Crystal  Space group  Case  Functional  Surface energy σ [J m⁻²]
hexagonal lithium beryllium antimonide LiBeSb(10-10)  P63mc  terminated by a half-occupied layer of Li over BeSb  r2SCAN  0.67
Ti2Ge3Si  Pmma  (001) surface, ending in Ge over Ti, pattern: 1 of 2 that end so  r2SCAN  1.21
tetragonal FOY(100)  -  terminated by a half-occupied layer of FOY over FOY  r2SCAN  1.05
orthorhombic Mg2Cu intermetallic  Fddd  (001) surface plane, terminated by a half-occupied layer of Mg over Mg  r2SCAN  1.09
Sr2CoNbO6  Fm-3m  (311) surface, ending in half a plane of Nb over SrO3  r2SCAN+U  1.53
spinel MgIn2O4  Fd-3m  (311) surface, ending in half a plane of In over 3 O  r2SCAN  1.64
tetragonal GeSbTi(100)  P4/nmm  terminated by GeSbTi over GeSbTi  r2SCAN  1.29
hexagonal titanium gallium carbide Ti3GaC2(10-10)  P63/mmc  terminated by a half-occupied layer of TiGa over TiC  r2SCAN  2.86
orthorhombic rubidium silver chloride Rb2AgCl3(101)  Pnma  terminated by Rb over Cl, Cl and Cl  r2SCAN+rVV10  0.29
orthorhombic ScAu3 intermetallic  Pmmn  (010) surface plane, terminated by a half-occupied layer of Au over ScAu  r2SCAN  1.20
tetragonal BCNiY(001)  P4/nmm  terminated by YC over B  r2SCAN  1.44
TaIr2Ge2  Pnnm  (031) surface, ending in Ir2Ge over Ta  r2SCAN  1.63
monoclinic Cu2O7PV(010)  Cm  terminated by Cu over 2 O  r2SCAN  0.71
triclinic Co2O10P3(10-1)  P-1  terminated by O over O, P, O and Co  r2SCAN+U  0.47
C38-type AlGeMn(101)  -  terminated by Al over Mn  r2SCAN  1.52
orthorhombic Na3OS3V(100)  Cmc21  terminated by Na over S  r2SCAN  0.26
monoclinic potassium chromium sulfide KCr5S8(91-1)  C2/m  terminated by CrS3 (out of KCr5S8) over KCr4S5 (out of KCr5S8) and KCr5S8  r2SCAN  0.80
trigonal calcium magnesium nitride CaMg2N2(10-11)  P-3m1  terminated by Mg over N  r2SCAN  1.04
Sr3Cr2MoO9  P-3m1  (10-10) surface, ending in half a plane of O over SrCrO, 2 O and SrMoO  r2SCAN+U  1.29
trigonal strontium copper zinc arsenide Sr3Cu2Zn2As4(10-10)  P-3m1  terminated by a half-occupied layer of Sr over CuZnAs2  r2SCAN  0.96
La2Te4O11  C2/c  (201) surface, ending in O over Te  r2SCAN  0.47
monoclinic zinc indium oxide Zn3In2O6(001)  P21/m  terminated by 3 O over 3 Zn  r2SCAN  0.38
Nb5Mn3  P4/mmm  (110) surface, ending in Nb5Mn3 over Nb5Mn3  r2SCAN  2.65
hexagonal nickel germanide NiGe(10-11)  P63/mmc  terminated by a half-occupied layer of Ni over Ge  r2SCAN  1.29